First-principles data

At the rev-vdW-DF2//r²SCAN+rVV10 level, the reaction Ru(EtCp)(NC4H4) → C11H12NRu* + H* (by C-H scission; Ru(EtCp)(NC4H4) = (ethylcyclopentadienyl)(pyrrolyl)ruthenium) at a full inhibitor layer of bis(dimethylamino)dimethylsilane (bound by SiMe2(NMe2)2 → SiC6H17N2* + ½ H2; 1.9 per nm²) on bare Ru(0001) (1.57 nm² cell) (remark: not checked against measurements) shows a reaction energy to the adsorbed products, relative to the separated reactants of 0.37 eV.

At the optB88-vdW//rev-vdW-DF2 level, SiH3N(C(CH3)(NCH3))(CH3)* → SiH2N(C(CH3)(NCH3))(CH3)* + H* on the Si-terminated NiSi2(111) surface (remark: not checked against measurements) shows a reaction energy relative to isolated adsorbed species, without coadsorbate interactions of -0.79 eV.

According to RPBE//rev-vdW-DF2, the Langmuir–Hinshelwood step EtCp_ad + O_ad → cyclo[C(CHCH3)CHCHCHCH]_ad + OH_ad on Rh(211) (remark: not checked against measurements) has a reaction energy relative to isolated adsorbed species, without coadsorbate interactions of -0.16 eV.

At the rev-vdW-DF2 level, the elementary step AlH2* + * → AlH* + H* on RuAl(100) with Al termination (remark: this method puts whole depositions too far uphill) shows a reaction energy relative to isolated adsorbed species, without coadsorbate interactions of 0.51 eV.

According to HSE06-D3(BJ)//r²SCAN+rVV10 with a ωB97M-V cluster correction, the etch step (*Si)SiF3 + F(g) → *Si• + SiF4(g) (F• breaking the last Si-Si back bond; once the site has reacted with 2 F2) on silicon (100)-(2×1) with a single fluorine on each dimer atom (1.18 nm² slab cell) (remark: not checked against measurements; its electronic state is in doubt) has an energy of reaction from the isolated reactants to the adsorbed products, without desorption of -4.72 eV and a ΔE_des of the gaseous product of 0.38 eV.

At the r²SCAN+rVV10//rev-vdW-DF2 level, the reaction AlCl* → Al* + Cl* on Mo(111) (remark: this method puts whole depositions too far uphill) shows a reaction energy relative to isolated adsorbed species, without coadsorbate interactions of -0.46 eV.

According to ωB97M-V//r²SCAN+rVV10, the reaction Ru(C5H5)* + H2 → RuH(C5H5)* + H* (with that H on an atom that held the fragment) on hydroxylated monoclinic ZrO2(-111), with 4.5 bridging OH per nm², carrying the product of O-H* + RuCp2 → O-Ru(C5H5)* + CpH (in-plane cell area 1.33 nm²) (remark: not checked against measurements; the precursor's own reaction is doubtful) has a reaction energy to the adsorbed products, relative to the separated reactants of -0.66 eV.

According to RPBE//r²SCAN+rVV10, the reaction SiMe3(NHSiMe3) → Si2C5H16N* + CH3* (SiMe3(NHSiMe3) = hexamethyldisilazane) on clean W(110) surface (in-plane cell area 1.13 nm²) (remark: not checked against measurements) has an adsorbed-product state energy with respect to the isolated reactants (with annealing of the surface) of 0.40 eV.